First-principles data

AsSb₅ (space group Cm) (-1.6% (001) biaxial strain) was studied in rev-vdW-DF2, where its density of states N(E) averaged over approximately E_F ± 0.2 eV equals 0.154 states/eV per atom, its energy difference ΔE with respect to the unstrained lattice equals 2.238 meV per atom and its mean in-plane stress σ_∥ (positive = tensile) equals -0.693 GPa.

lutetium carbide (Lu₃C₂) (space group P3̄m1) (same cell size and shape as Sc₃C₂) was studied in WC, where its density of states N(E) averaged over approximately E_F ± 0.2 eV equals 0.732 states/eV per atom.